BiSbS3 (C2/m)
functional: PET-MAD-S 1.6 (machine-learned potential)
remark: doubtful: it includes the strain energy of another functional's geometry
E_f: -0.32 eV/atom

Ga2Sb2S3Te3 (Cm)
functional: PET-OMat-S+D3(BJ) (machine-learned potential)
E_f: -0.32 eV/atom

SnGe2Pb2 (R3m)
functional: PET-OMAD-S (machine-learned potential)
E_f: 0.22 eV/atom

magnesium tantalate (MgTa2O6) (P-421m)
functional: LDA
remark: doubtful: it includes the strain energy of another functional's geometry
E_f: -3.29 eV/atom

BiSrS2F (P4/nmm)
functional: r2SCAN
remark: doubtful: it includes the strain energy of another functional's geometry
E_f: -2.00 eV/atom

2H-Si0.5Ge0.5
functional: revTPSS
remark: doubtful: it includes the strain energy of another functional's geometry
E_f: 0.05 eV/atom

indium aluminum nitride (In2AlN3) (P3m1)
functional: RPBE
remark: doubtful: it includes the strain energy of another functional's geometry
E_f: -0.11 eV/atom

niobium telluride (Nb5Te4) (I4/m)
functional: PBEsol
E_f: -0.40 eV/atom

magnesium zinc oxide (Mg4Zn3O7) (C2/m), C2/m chemical order, 43% hetero-pairs
functional: PBEsol
E_f: -2.21 eV/atom

CdZn5O6 (P3m1)
functional: PBEsol
E_f: -1.37 eV/atom

Pb2ZrTiO6 (Pmm2)
functional: RPBE
remark: doubtful: it includes the strain energy of another functional's geometry
E_f: -2.20 eV/atom

Al3As2Sb (P3m1)
functional: PBEsol
E_f: -0.29 eV/atom

HfSi3O8 (Fmm2)
functional: MACE-MPA-0 (machine-learned potential)
E_f: -3.07 eV/atom

lead zinc telluride (Pb3ZnTe4) (R-3m)
functional: PBEsol
E_f: -0.29 eV/atom

GaIn2BN4 (P3m1)
functional: PET-MAD-S 1.6 (machine-learned potential)
E_f: -0.08 eV/atom

hafnium zirconium nitride (HfZr5N6) (C2/m)
functional: r2SCAN
E_f: -1.99 eV/atom

lithium lanthanum lead phosphide (LiLaPbP2) (Pmmm)
functional: PET-OMAD-S (machine-learned potential)
E_f: -0.71 eV/atom

Ca-Hf-Mn-Bi compound Ca2HfMnBi4 (P-4m2)
functional: PET-OMat-S (machine-learned potential)
E_f: -0.31 eV/atom

Y3Sc2GaN6 (Cm)
functional: PBEsol
E_f: -1.58 eV/atom

K-Na-Sn compound KNaSn7 (P3m1)
functional: r2SCAN+SOC
remark: doubtful: it includes the strain energy of another functional's geometry
E_f: -0.08 eV/atom

Co2CuO2S2 (Imma)
functional: PBEsol
E_f: -0.66 eV/atom

ordered CuGa0.5Al0.5O2 (P2/m)
functional: PBE
E_f: -1.65 eV/atom

FeBiO3 (Pm-3m)
functional: PBE
E_f: -1.03 eV/atom

tungsten bismuth bromide (WBiBr) (P-6m2)
functional: LDA
remark: doubtful: it includes the strain energy of another functional's geometry
E_f: 0.34 eV/atom

lithium bismuth titanium oxide (LiBiTi2O6) (R3)
functional: r2SCAN
remark: doubtful: it includes the strain energy of another functional's geometry
E_f: -2.67 eV/atom

AlPS4 (P-42c)
functional: r2SCAN+D3(BJ)
E_f: -0.76 eV/atom

Ge2Ga2Te5 (P-3m1)
functional: r2SCAN
remark: doubtful: it includes the strain energy of another functional's geometry
E_f: -0.12 eV/atom

Rb2BrI (P4/mmm)
functional: PET-OMAD-S (machine-learned potential)
E_f: -1.71 eV/atom

tungsten zirconium oxide (WZrO4) (P4/mmm)
functional: LDA
E_f: -3.00 eV/atom

ordered Cd0.75Zn0.25S0.75Se0.25 (R3m)
functional: PBEsol
E_f: -0.65 eV/atom

TiP-type molybdenum monocarbide
functional: MACE-MPA-0 (machine-learned potential)
E_f: -0.06 eV/atom
experiment: MoC (phase not stated): formation enthalpy = -2 kcal/mol (298 K)

titanium tantalum silicide (TiTaSi4) (F222)
functional: PBE+SOC
remark: doubtful: it includes the strain energy of another functional's geometry
E_f: -0.50 eV/atom